Crystal  System  Method  net Bader charge of the reacting W atom at the TS [e]  net Bader charge of the reacting C atom at the TS [e]  net Bader charge of the reacting H atom at the TS [e]
clean W(110) surface  reaction HfCp(NMe2)3 → C11H22HfN3* + H* (by C-H scission; HfCp(NMe2)3 = (cyclopentadienyl)tris(dimethylamido)hafnium) at a full inhibitor layer of C6H6 (bound by C6H6 → C6H5* + ½ H2; 2.7 per nm²), 1.48 nm² cell  r2SCAN+rVV10  0.23  0.59  -0.33